{"compound": "Fe(H2PO2)3", "space_group": "R-3", "method": "r²SCAN+rVV10", "shear modulus [GPa]": 19.6, "Young's modulus [GPa]": 46.5, "Poisson ratio": 0.19, "density [g/cm³]": 2.57, "hydrostatic bulk modulus [GPa]": 18.9, "universal anisotropy index": 2.8}
{"compound": "Pd7SnAs2", "space_group": "I4/mmm", "method": "r2SCAN meta-GGA", "shear modulus [GPa]": 27.5, "Young's modulus [GPa]": 78.0, "Poisson ratio": 0.42, "density [g/cm³]": 10.2, "hydrostatic bulk modulus [GPa]": 155, "universal anisotropy index": 5.2}
{"compound": "Mn2TeSe2", "space_group": "Immm", "method": "r2SCAN meta-GGA", "shear modulus [GPa]": 20.8, "Young's modulus [GPa]": 53.7, "Poisson ratio": 0.29, "density [g/cm³]": 5.56, "hydrostatic bulk modulus [GPa]": 40.1, "universal anisotropy index": 1.6}
{"compound": "BaLa2S4", "space_group": "No. 62", "method": "r²SCAN+rVV10", "shear modulus [GPa]": 28.9, "Young's modulus [GPa]": 73.8, "Poisson ratio": 0.28, "density [g/cm³]": 4.65, "hydrostatic bulk modulus [GPa]": 53.7, "universal anisotropy index": 0.24, "experiment": "BaLa2S4 (Th3P4 type, I-43d): density 5.09 g/cm³ (X-ray density)"}
{"compound": "Mg2Ir3Sn", "space_group": "No. 164", "method": "r2SCAN meta-GGA", "shear modulus [GPa]": 101, "Young's modulus [GPa]": 256, "Poisson ratio": 0.27, "density [g/cm³]": 13.4, "hydrostatic bulk modulus [GPa]": 185, "universal anisotropy index": 0.20}
{"compound": "Y10Sn3Sb3", "space_group": "No. 189", "method": "r2SCAN meta-GGA", "shear modulus [GPa]": 44.8, "Young's modulus [GPa]": 110, "Poisson ratio": 0.23, "density [g/cm³]": 5.94, "hydrostatic bulk modulus [GPa]": 67.3, "universal anisotropy index": 0.06}
{"compound": "Y2Pt2S7", "space_group": "No. 227", "method": "r2SCAN meta-GGA", "shear modulus [GPa]": 50.8, "Young's modulus [GPa]": 132, "Poisson ratio": 0.30, "density [g/cm³]": 5.84, "hydrostatic bulk modulus [GPa]": 109, "universal anisotropy index": 0.02}
{"compound": "NaNd2RuO6", "space_group": "No. 14", "method": "r2SCAN meta-GGA", "shear modulus [GPa]": 61.1, "Young's modulus [GPa]": 158, "Poisson ratio": 0.29, "density [g/cm³]": 6.55, "hydrostatic bulk modulus [GPa]": 125, "universal anisotropy index": 0.21}
{"compound": "Ba3Nb2O2(PO4)4", "space_group": "No. 2", "method": "r2SCAN meta-GGA", "shear modulus [GPa]": 24.8, "Young's modulus [GPa]": 64.6, "Poisson ratio": 0.30, "density [g/cm³]": 4.08, "hydrostatic bulk modulus [GPa]": 51.3, "universal anisotropy index": 1.9}
{"compound": "cubic perovskite AgNbO3", "method": "r2SCAN meta-GGA", "shear modulus [GPa]": 92.5, "Young's modulus [GPa]": 242, "Poisson ratio": 0.31, "density [g/cm³]": 6.65, "hydrostatic bulk modulus [GPa]": 213, "universal anisotropy index": 1.1, "experiment": "AgNbO3 (perovskite type): density 6.782 g/cm³ (X-ray cell volume)"}
{"compound": "SrRu2IrGa4", "space_group": "R-3m", "method": "r2SCAN meta-GGA", "shear modulus [GPa]": 55.1, "Young's modulus [GPa]": 141, "Poisson ratio": 0.28, "density [g/cm³]": 8.87, "hydrostatic bulk modulus [GPa]": 100, "universal anisotropy index": 1.1}
{"compound": "Sr2TaPt7P3", "space_group": "No. 119", "method": "r2SCAN meta-GGA", "shear modulus [GPa]": 43.8, "Young's modulus [GPa]": 120, "Poisson ratio": 0.37, "density [g/cm³]": 13.1, "hydrostatic bulk modulus [GPa]": 154, "universal anisotropy index": 1.7}